First-principles data

HSE06 with spin–orbit coupling predicts that electron transport in CsHO7S2 (P-1, #2) has a S at carrier concentration 1e+18 cm⁻³ and T = 900 K of -561 μV/K, a S at carrier concentration 1e+19 cm⁻³ and T = 900 K of -364 μV/K and a S at carrier concentration 1e+20 cm⁻³ and T = 900 K of -178 μV/K.